First-principles data

- Cd2Zn3Se5 (R3m), (11-20) surface, 6.1 Å film: r²SCAN+D3(BJ)-ATM surface energy 0.5 J/m²
- CoPt2 (P-62m), (10-10) surface, 18.9 Å film: PBEsol surface energy 2.1 J/m²
- (110) AgPd₂W surface (No. 123), film 5.9 angstroms in thickness: EAM (force field) surface energy 1.6 J/m²
- (010) In₂Co surface (No. 70), film 4.7 angstroms in thickness: HSEsol (remark: doubtful: it includes the strain energy of another functional's geometry) surface energy 0.5 J/m²
- (100) Ga₂CuAsTe₂ surface (No. 119), film 6.2 angstroms in thickness: r2SCAN surface energy 0.5 J/m²
- (001) ZnZr₂N surface (No. 63), film 8.8 angstroms in thickness: r²SCAN+SOC (remark: doubtful: it includes the strain energy of another functional's geometry) surface energy 1.7 J/m²
- Zr3TaC2N2 (R-3m), (11-20) surface, 8.0 Å film: SG4 (remark: doubtful: it includes the strain energy of another functional's geometry) surface energy 3.3 J/m²
- RbBeCl3 (Cmc21), (010) surface, 20.6 Å film: WC (remark: doubtful: it includes the strain energy of another functional's geometry) surface energy 0.1 J/m²
- (101̄0) GaZnAu₄Sc₂ surface (No. 166), film 4.0 angstroms in thickness: PET-OMAD-S (machine-learned potential) surface energy 1.2 J/m²
- (100) Al₂Au₂Y surface (No. 139), film 6.1 angstroms in thickness: HSE06 (remark: doubtful: it includes the strain energy of another functional's geometry) surface energy 1.4 J/m²
- BeAg2I4 (I-42m), (101) surface, 5.6 Å film: HSE06 surface energy 0.1 J/m²
- (101̄0) Fe₃Sc₂Si surface (No. 194), film 8.5 angstroms in thickness: r2SCAN (remark: doubtful) surface energy 1.9 J/m²
- Nb2IrCo3 (P63/mmc), (10-10) surface, 4.1 Å film: SG4 (remark: doubtful: it includes the strain energy of another functional's geometry) surface energy 2.9 J/m²
- In6P5As (C2), (100) surface, 18.8 Å film: PBEsol surface energy 0.7 J/m²
- (110) NbTaVC₃ surface (No. 107), film 6.5 angstroms in thickness: vdW-DF2 (remark: doubtful: it includes the strain energy of another functional's geometry) surface energy 1.1 J/m²
- (112̄0) ordered Mg₀.₅Hg₀.₅Te surface (No. 156), film 9.2 angstroms in thickness: TM surface energy 0.2 J/m²
- TaMoO4 (Cmmm), (100) surface, 3.5 Å film: r2SCAN surface energy 1.2 J/m²
- (110) AlNiPdRh surface (No. 216), film 6.3 angstroms in thickness: PBEsol surface energy 2.0 J/m²
- (101̄1) Al₃Ag₂ surface (No. 166), film 10.2 angstroms in thickness: PBEsol surface energy 1.1 J/m²
- (101) Au₄Pt surface (No. 87), film 10.3 angstroms in thickness: BEEF-vdW (remark: doubtful: it includes the strain energy of another functional's geometry) surface energy 1.0 J/m²
- (101) MnRaSbF surface (No. 129), film 8.2 angstroms in thickness: PBEsol (remark: not the ground state) surface energy 0.6 J/m²
- (100) Ni₈Hf surface (No. 139), film 7.6 angstroms in thickness: HSE06 (remark: doubtful: it includes the strain energy of another functional's geometry) surface energy 1.8 J/m²
- CaZn4Al2 (I4/mmm), (101) surface, 8.2 Å film: vdW-DF3-opt2 (remark: doubtful: it includes the strain energy of another functional's geometry) surface energy 0.9 J/m²
- (100) CoIr₂Mo surface (No. 139), film 3.8 angstroms in thickness: PBEsol surface energy 3.3 J/m²
- (110) CdSiN₂ surface (No. 122), film 6.7 angstroms in thickness: HISS+SOC (remark: doubtful: it includes the strain energy of another functional's geometry) surface energy 2.0 J/m²
- (001) InAu₅Pd₆ surface (No. 71), film 6.2 angstroms in thickness: r²SCAN+SOC (remark: doubtful: it includes the strain energy of another functional's geometry) surface energy 1.4 J/m²
- (010) Sn₂AgAs₃ surface (No. 9), film 6.4 angstroms in thickness: HSE06 (remark: doubtful: it includes the strain energy of another functional's geometry) surface energy 0.5 J/m²
- Sr2Pt2Al3 (C2/m), (001) surface, 19.4 Å film: MACE-MPA-0 (machine-learned potential) surface energy 0.9 J/m²
- (100) TiMgLi₂O₄ surface (No. 119), film 6.0 angstroms in thickness: WC (remark: doubtful: it includes the strain energy of another functional's geometry) surface energy 1.0 J/m²
- (100) AuPtMg₂Ba surface (No. 107), film 8.7 angstroms in thickness: HSE06 (remark: doubtful: it includes the strain energy of another functional's geometry) surface energy 0.8 J/m²
- (110) AlRu₂Sc₃ surface (No. 123), film 9.1 angstroms in thickness: HSE06 (remark: doubtful: it includes the strain energy of another functional's geometry) surface energy 1.9 J/m²
- CoCu4 (R-3m), (10-11) surface, 8.6 Å film: MEAM (force field) surface energy 1.5 J/m²